Simulation summary

Task: estimate the r²SCAN result for Ca2NiCuAs2 (calcium nickel copper arsenide) (space group P-6m2).
Answer: electrons per atom (filled shells, Ni 3d) 9.0, band centre from the Fermi level (filled shells, Ni 3d) -1.31 eV, electrons per atom (filled shells, Cu 3d) 9.8, band centre from the Fermi level (filled shells, Cu 3d) -3.16 eV, electrons per atom (filled shells, As 4s) 1.7 and band centre from the Fermi level (filled shells, As 4s) -11.14 eV

Task: estimate the r²SCAN result for the Y-Mg-Ga compound YMg2Ga6 (space group P6/mmm).
Answer: electrons per atom (filled shells, Y 4d) 2.4, band centre from the Fermi level (filled shells, Y 4d) -2.49 eV, electrons per atom (filled shells, Ga 4s) 1.1, band centre from the Fermi level (filled shells, Ga 4s) -6.85 eV, electrons per atom (filled shells, Ga 4p) 2.4 and band centre from the Fermi level (filled shells, Ga 4p) -3.57 eV

Task: estimate the r²SCAN result for Na2NpTeO7 (space group Ama2).
Answer: electrons per atom (filled shells, Te 5p) 1.2, band centre from the valence band top (filled shells, Te 5p) -5.81 eV, electrons per atom (filled shells, O 2p) 4.8 and band centre from the valence band top (filled shells, O 2p) -2.80 eV

Q: What does r²SCAN give for Sr2AgZn3Sn4 (space group P-4m2)?
A: The electrons per atom (filled shells, Sn 5p) is 3.6 and the band centre from the Fermi level (filled shells, Sn 5p) is -2.60 eV.

Q: What does r²SCAN give for NiSi3P3 (space group P2_1)?
A: The electrons per atom (filled shells, Ni 3d) is 8.8, the band centre from the Fermi level (filled shells, Ni 3d) is -3.45 eV, the electrons per atom (filled shells, Si 3p) is 2.6, the electrons per atom (filled shells, P 3p) is 3.6 and the band centre from the Fermi level (filled shells, P 3p) is -5.05 eV.

Task: estimate the r²SCAN result for La2PdO5 (space group I4/m).
Answer: electrons per atom (filled shells, La 5d) 1.1, band centre from the Fermi level (filled shells, La 5d) -2.58 eV, electrons per atom (filled shells, La 4f) 0.2, band centre from the Fermi level (filled shells, La 4f) -1.52 eV, electrons per atom (filled shells, Pd 4d) 8.0 and band centre from the Fermi level (filled shells, Pd 4d) -3.78 eV

Task: estimate the r²SCAN result for the Y-Rh-Ga-Al compound YRhGaAl4 (space group P4/mmm).
Answer: electrons per atom (filled shells, Y 4d) 2.6, band centre from the Fermi level (filled shells, Y 4d) -2.68 eV, electrons per atom (filled shells, Rh 4d) 8.5, band centre from the Fermi level (filled shells, Rh 4d) -3.69 eV, electrons per atom (filled shells, Ga 4s) 1.0 and band centre from the Fermi level (filled shells, Ga 4s) -6.60 eV

Q: What does r²SCAN give for AlBO3 (space group Pnma)?
A: The electrons per atom (filled shells, Al 3p) is 0.7, the band centre from the valence band top (filled shells, Al 3p) is -4.73 eV, the electrons per atom (filled shells, B 2p) is 1.0, the band centre from the valence band top (filled shells, B 2p) is -5.32 eV, the electrons per atom (filled shells, O 2p) is 5.0 and the band centre from the valence band top (filled shells, O 2p) is -3.46 eV.

Q: What does r²SCAN give for Tl3Cr2PaS6 (thallium chromium protactinium sulfide) (space group C2/m)?
A: The electrons per atom (filled shells, Tl 6s) is 1.7, the band centre from the Fermi level (filled shells, Tl 6s) is -5.85 eV, the electrons per atom (filled shells, Tl 6p) is 1.1, the electrons per atom (filled shells, Cr 3d) is 4.7, the band centre from the Fermi level (filled shells, Cr 3d) is -3.28 eV and the electrons per atom (filled shells, Pa 6d) is 2.7.

Task: estimate the r²SCAN result for CuScSnSeS2 (space group Cmcm).
Answer: electrons per atom (filled shells, Cu 3d) 9.7, band centre from the valence band top (filled shells, Cu 3d) -2.49 eV, electrons per atom (filled shells, Sc 3d) 1.7, electrons per atom (filled shells, Sn 5s) 1.9, band centre from the valence band top (filled shells, Sn 5s) -5.97 eV and electrons per atom (filled shells, Sn 5p) 1.5

Task: estimate the r²SCAN result for DyCo3P2 (dysprosium cobalt phosphide) (space group Pmmn).
Answer: electrons per atom (filled shells, Dy 5d) 2.5, band centre from the Fermi level (filled shells, Dy 5d) -3.48 eV, electrons per atom (filled shells, Co 3d) 7.9, band centre from the Fermi level (filled shells, Co 3d) -2.17 eV, electrons per atom (filled shells, P 3p) 3.7 and band centre from the Fermi level (filled shells, P 3p) -5.13 eV

Q: What does r²SCAN give for Y3AsO7 (space group Cmcm)?
A: The electrons per atom (filled shells, Y 4d) is 1.2, the band centre from the valence band top (filled shells, Y 4d) is -2.56 eV, the electrons per atom (filled shells, As 4s) is 0.7, the band centre from the valence band top (filled shells, As 4s) is -9.15 eV, the electrons per atom (filled shells, As 4p) is 1.2 and the band centre from the valence band top (filled shells, As 4p) is -5.23 eV.

Q: What does r²SCAN give for Ni5GeB (space group P4/mmm)?
A: The electrons per atom (filled shells, B 2p) is 2.9 and the band centre from the Fermi level (filled shells, B 2p) is -4.13 eV.

Task: estimate the r2SCAN+rVV10 result for NH4Sb(PO4)F·H2O (space group P-1).
Answer: electrons per atom (filled shells, F 2p) 5.6 and band centre from the valence band top (filled shells, F 2p) -4.15 eV

Q: What does r2SCAN+rVV10 give for Cs2Sr2SbP (space group P4mm)?
A: The electrons per atom (filled shells, Cs 5p) is 6.0, the band centre from the valence band top (filled shells, Cs 5p) is -9.41 eV, the electrons per atom (filled shells, Sb 5s) is 1.8, the band centre from the valence band top (filled shells, Sb 5s) is -7.35 eV, the electrons per atom (filled shells, Sb 5p) is 4.9 and the band centre from the valence band top (filled shells, Sb 5p) is -0.49 eV.

Q: What does r²SCAN give for HfZrTiNiPd3As4 (space group Pm)?
A: The electrons per atom (filled shells, Ni 3d) is 8.9, the band centre from the Fermi level (filled shells, Ni 3d) is -2.09 eV, the electrons per atom (filled shells, Pd 4d) is 9.2, the band centre from the Fermi level (filled shells, Pd 4d) is -3.81 eV, the electrons per atom (filled shells, As 4s) is 1.6 and the band centre from the Fermi level (filled shells, As 4s) is -12.09 eV.

Q: What does r²SCAN give for Pt2RhIn (space group P4/mmm)?
A: The electrons per atom (filled shells, In 5p) is 2.0 and the band centre from the Fermi level (filled shells, In 5p) is -4.41 eV.

Q: What does r²SCAN give for La4PN2 (space group Cmcm)?
A: The electrons per atom (filled shells, La 5d) is 1.8, the band centre from the Fermi level (filled shells, La 5d) is -2.22 eV, the electrons per atom (filled shells, La 4f) is 0.2, the band centre from the Fermi level (filled shells, La 4f) is -2.20 eV, the electrons per atom (filled shells, P 3p) is 3.7 and the band centre from the Fermi level (filled shells, P 3p) is -2.74 eV.

Q: What does r²SCAN give for the Ca-Pt-Ga compound Ca3Pt2Ga2 (space group Pbcm)?
A: The electrons per atom (filled shells, Pt 5d) is 9.2, the band centre from the Fermi level (filled shells, Pt 5d) is -3.36 eV, the electrons per atom (filled shells, Ga 4s) is 1.5, the band centre from the Fermi level (filled shells, Ga 4s) is -6.35 eV, the electrons per atom (filled shells, Ga 4p) is 2.9 and the band centre from the Fermi level (filled shells, Ga 4p) is -2.24 eV.

Q: What does r2SCAN+U+rVV10 give for RbFe2SnBr8 (rubidium iron tin bromide) (space group P1)?
A: The electrons per atom (filled shells, Sn 5p) is 1.5, the electrons per atom (filled shells, Br 4p) is 5.5 and the band centre from the valence band top (filled shells, Br 4p) is -2.06 eV.

Task: estimate the r2SCAN+rVV10 result for KCeThTe6 (potassium cerium thorium telluride) (space group Amm2).
Answer: electrons per atom (filled shells, K 3p) 6.0, band centre from the Fermi level (filled shells, K 3p) -14.21 eV, electrons per atom (filled shells, Ce 5d) 2.2, electrons per atom (filled shells, Ce 4f) 1.1, band centre from the Fermi level (filled shells, Ce 4f) -0.56 eV and electrons per atom (filled shells, Th 6d) 2.5

Task: estimate the r²SCAN result for the Sc-Hf-Ni-Pt compound ScHfNiPt (space group F-43m).
Answer: electrons per atom (filled shells, Sc 3d) 1.8, band centre from the Fermi level (filled shells, Sc 3d) -2.84 eV, electrons per atom (filled shells, Hf 5d) 3.1, band centre from the Fermi level (filled shells, Hf 5d) -3.01 eV, electrons per atom (filled shells, Ni 3d) 8.9 and band centre from the Fermi level (filled shells, Ni 3d) -2.00 eV

Q: What does r²SCAN give for Pt3Bi2S2 (platinum bismuth sulfide) (space group C2/m)?
A: The electrons per atom (filled shells, Pt 5d) is 8.8, the band centre from the Fermi level (filled shells, Pt 5d) is -3.69 eV, the electrons per atom (filled shells, Bi 6s) is 1.9, the band centre from the Fermi level (filled shells, Bi 6s) is -11.36 eV, the electrons per atom (filled shells, Bi 6p) is 2.9 and the band centre from the Fermi level (filled shells, Bi 6p) is -3.83 eV.

Task: estimate the r²SCAN result for Sc2Zr2BiAs (scandium zirconium bismuth arsenide) (space group I4mm).
Answer: electrons per atom (filled shells, Bi 6p) 3.8, band centre from the Fermi level (filled shells, Bi 6p) -3.41 eV, electrons per atom (filled shells, As 4s) 1.6, band centre from the Fermi level (filled shells, As 4s) -11.56 eV, electrons per atom (filled shells, As 4p) 4.0 and band centre from the Fermi level (filled shells, As 4p) -3.68 eV

Q: What does r2SCAN+rVV10 give for SrRhBi3 (space group Pmn21)?
A: The electrons per atom (filled shells, Rh 4d) is 8.5, the band centre from the Fermi level (filled shells, Rh 4d) is -2.55 eV, the electrons per atom (filled shells, Bi 6s) is 1.8, the band centre from the Fermi level (filled shells, Bi 6s) is -11.19 eV, the electrons per atom (filled shells, Bi 6p) is 3.4 and the band centre from the Fermi level (filled shells, Bi 6p) is -2.97 eV.

Q: What does r²SCAN give for Bi4O3(BO3)2 (space group P2_1/c)?
A: The electrons per atom (filled shells, O 2p) is 5.0 and the band centre from the valence band top (filled shells, O 2p) is -2.88 eV.

Q: What does r2SCAN+U give for Rb2YNp3O12 (space group P-1)?
A: The electrons per atom (filled shells, Np 5f) is 3.5, the band centre from the valence band top (filled shells, Np 5f) is -1.59 eV, the electrons per atom (filled shells, O 2p) is 4.5 and the band centre from the valence band top (filled shells, O 2p) is -2.14 eV.

Task: estimate the r2SCAN+rVV10 result for C8H10O8P2U (space group P2_1/c).
Answer: electrons per atom (filled shells, U 6d) 1.7, band centre from the valence band top (filled shells, U 6d) -4.22 eV, electrons per atom (filled shells, U 5f) 2.5, band centre from the valence band top (filled shells, U 5f) -2.55 eV, electrons per atom (filled shells, H 1s) 0.6 and band centre from the valence band top (filled shells, H 1s) -5.52 eV

Task: estimate the r²SCAN result for Sc7Pd2Te2 (scandium palladium telluride) (space group Imm2).
Answer: electrons per atom (filled shells, Te 5p) 4.6 and band centre from the Fermi level (filled shells, Te 5p) -4.36 eV

Task: estimate the r2SCAN+rVV10 result for Co2RuTa4Se12 (cobalt ruthenium tantalum selenide) (space group C2/m).
Answer: electrons per atom (filled shells, Co 3d) 7.8, band centre from the Fermi level (filled shells, Co 3d) -1.92 eV, electrons per atom (filled shells, Ru 4d) 6.9, band centre from the Fermi level (filled shells, Ru 4d) -2.42 eV, electrons per atom (filled shells, Ta 5d) 3.9 and electrons per atom (filled shells, Se 4p) 4.3

Task: estimate the r2SCAN+rVV10 result for HgCdTe2 (mercury cadmium telluride) (space group P-4m2).
Answer: electrons per atom (filled shells, Hg 5d) 10, band centre from the valence band top (filled shells, Hg 5d) -6.83 eV, electrons per atom (filled shells, Cd 4d) 10, band centre from the valence band top (filled shells, Cd 4d) -8.52 eV, electrons per atom (filled shells, Te 5s) 1.9 and band centre from the valence band top (filled shells, Te 5s) -11.10 eV

Q: What does r2SCAN+rVV10 give for BiPdTe (bismuth palladium telluride) (space group Pmn2_1)?
A: The electrons per atom (filled shells, Bi 6s) is 1.9, the band centre from the Fermi level (filled shells, Bi 6s) is -11.13 eV, the electrons per atom (filled shells, Bi 6p) is 3.0, the band centre from the Fermi level (filled shells, Bi 6p) is -3.23 eV, the electrons per atom (filled shells, Pd 4d) is 9.2 and the band centre from the Fermi level (filled shells, Pd 4d) is -3.55 eV.